## layered hexagonal (held flat) Al0.67Sc0.33N with Ga on 16.7% of the cation sites, clamped to the wurtzite phase's (0001) plane at -1% biaxial strain, one quasi-random Al24Sc16Ga8N48 cell
r2SCAN meta-GGA results
remark: not checked against measurements
relative energy (wurtzite film = 0): 343.7 meV per formula unit

## h-BN-like AlN with 50% Sc substitution on the cation sublattice, layers constrained to be planar, pinned to the wurtzite polymorph's (0001) surface mesh, biaxial in-plane strain of +2%, cation disorder from a single Al₂₄Sc₂₄N₄₈ SQS
r2SCAN meta-GGA results
remark: not checked against measurements
relative energy (wurtzite film = 0): 28.8 meV per formula unit

## layered hexagonal (held flat) AlN with Mg on 25% of the cation sites and Ta on 12.5% of the cation sites, clamped to the wurtzite phase's (0001) plane at +1% biaxial strain, one quasi-random Al30Mg12Ta6N48 cell
DFT (PBEsol) results
remark: not checked against measurements
relative energy (wurtzite film = 0): 133.8 meV per formula unit

## h-BN-like Al₀.₆₇Sc₀.₃₃N with 16.7% B substitution on the cation sublattice, layers constrained to be planar, pinned to the wurtzite polymorph's (0001) surface mesh, biaxial in-plane strain of 0%, cation disorder from a single Al₂₄Sc₁₆B₈N₄₈ SQS
r2SCAN+rVV10 results
remark: not checked against measurements
relative energy (wurtzite film = 0): 206.8 meV per formula unit

## h-BN-like Al₀.₇₅Sc₀.₂₅N with 16.7% Ga substitution on the cation sublattice, layers constrained to be planar, pinned to the wurtzite polymorph's (0001) surface mesh, biaxial in-plane strain of -2%, cation disorder from a single Al₂₈Sc₁₂Ga₈N₄₈ SQS
DFT (PBEsol) results
remark: not checked against measurements
relative energy (wurtzite film = 0): 443.4 meV per formula unit

## h-BN-like AlN with 33.3% Sc substitution on the cation sublattice, layers constrained to be planar, pinned to the wurtzite polymorph's (0001) surface mesh, biaxial in-plane strain of 0%, cation disorder from a single Al₃₂Sc₁₆N₄₈ SQS
r2SCAN meta-GGA results
remark: not checked against measurements
relative energy (wurtzite film = 0): 240.9 meV per formula unit

## layered hexagonal (held flat) GaN, clamped to the wurtzite phase's (0001) plane at +1% biaxial strain
DFT (PBEsol) results
remark: not checked against measurements
relative energy (wurtzite film = 0): 509.9 meV per formula unit

## h-BN-like AlN with 8.33% Gd substitution on the cation sublattice, layers constrained to be planar, pinned to the wurtzite polymorph's (0001) surface mesh, biaxial in-plane strain of 0%, cation disorder from a single Al₄₄Gd₄N₄₈ SQS
DFT-LDA results
remark: not checked against measurements
relative energy (wurtzite film = 0): 393.0 meV per formula unit